First-principles data

LaNiO6Br (P312), on the lattice of LaNiO6I
functional: HSE06
average nearest-neighbor distance ⟨dNN⟩: 1.901 Å
mean Br-site bond distance (CN = 6): 1.791 Å

tetragonal CsCdCl2Br (P4/mmm)
functional: BLYP
heat of formation: -1.6 eV atom⁻¹

V3Cr3Ge2 (Pmm2), +1.5% shear strain between [010] and [001]
functional: LDA
DOS within ~0.2 eV of EF: 0.485 states/eV per atom

trigonal HfCrCN (P3m1)
functional: HSE06
remark: not the ground state
total magnetic moment per atom: 0.3 μB per atom

hexagonal SnZnSeTe (P63mc)
functional: r2SCANh
computed direct gap Eg,dir: 1.470 eV

Rb3ErV2O8 (P-3m1)
functional: mBEEF
remark: not the ground state; doubtful: it includes the strain energy of another functional's geometry
heat of formation: -2.8 eV atom⁻¹

Zn2Ge2PAs3 (P1), -1% uniaxial strain along [100]
functional: r2SCAN
unit-cell edge length a: 6.771 Å
unit cell dimension b: 6.854 Å
c: 7.963 Å
mass density: 5.055 g/cm3
average nearest-neighbor distance ⟨dNN⟩: 2.374 Å
min. As–1NN distance: 2.371 Å

Hf2CrMn (Fm-3m), -1% uniaxial strain along [111]
functional: LDA
DOS within ~0.2 eV of EF: 1.383 states/eV per atom
mean Fermi velocity ⟨vF⟩: 3.377 10⁵ m/s
degree of spin polarisation around EF: -44.05 %
max. atomic spin moment ms: 1.428 Bohr magnetons
energy relative to the unstrained structure: 0.757 meV atom⁻¹
σ_uniaxial (tensile > 0): -1.380 GPa